Simulation summary

compound & symmetry & functional & remark & magnetic moment per atom [μB per atom] \\
\hline
Ag4SnSe5 & No. 87 & r2SCANh & - & 0.00 \\
Li2Cd2W2O9 & No. 165 & HSEsol & - & 0.00 \\
RaPd2P4 & I4/mmm & r2SCAN & - & 0.00 \\
Ta16C8SbAs7 & No. 187 & PBEsol & - & 0.00 \\
HfZr2N & No. 20 & r2SCAN & - & 0.00 \\
SrPdCd4 & Pmma & r2SCAN & - & 0.00 \\
Ti3Ni4Sb4 & I-42m & r2SCAN & - & 0.00 \\
Ca2Ag2Zn & No. 71 & r2SCAN & - & 0.00 \\
SrSn3Se4 & No. 221 & r2SCAN+rVV10 & - & 0.00 \\
La11YIn20O48 & F222 & HSE06 & - & 0.00 \\
Sc12Ni6Ge & No. 204 & r2SCAN & - & 0.04 \\
PbZr2O2 & No. 139 & PBEsol & - & 0.00 \\
Ho4PdGa12 & No. 229 & r2SCAN & 4f moments left out & 0.00 \\
ZnFeCrO4 spinel & No. 74 & r2SCAN+U & - & 0.29 \\
KLiGd2Mo4O16 & C2/c & r2SCAN & the magnetic order is undecided & 0.00 \\
Ca2Au5Zn5 & No. 47 & r2SCAN & - & 0.00 \\
CuAl7W12O48 & No. 1 & r2SCAN & the magnetic order is undecided & 0.03 \\
AgMg2InTe4 & I-42m & r2SCANh & - & 0.00 \\
Sr4AlTi2NbO12 & No. 139 & r2SCAN+rVV10 & - & 0.00 \\
LaMg4Ni2 & P42/mnm & r2SCAN & - & 0.00 \\
CaPtGa4 & No. 63 & r2SCAN+rVV10 & - & 0.00 \\
Ti8Si & No. 12 & PBEsol & - & 0.00 \\
Sc5As4Se & No. 71 & r2SCAN & - & 0.00 \\
InAl2N3 & No. 8 & r2SCAN+rVV10 & - & 0.00 \\
ordered Mg0.8Cd0.2S & No. 119 & r2SCAN & - & 0.00 \\
NaGdCu2P2 & No. 164 & r2SCAN & the magnetic order is undecided & 1.17 \\
Fe3Te3O9(TeO3) & No. 14 & r2SCAN+U & - & 0.00 \\
Tl5CeS4 & No. 12 & r2SCAN & - & 0.00 \\
Hf2In3C4 & No. 194 & r2SCAN & - & 0.00 \\
YNiPb & No. 62 & r2SCAN & - & 0.00 \\
BeInAlTe4 & No. 82 & r2SCAN+rVV10 & - & 0.00 \\
ScHf3S6 & C2/m & PBEsol & - & 0.00 \\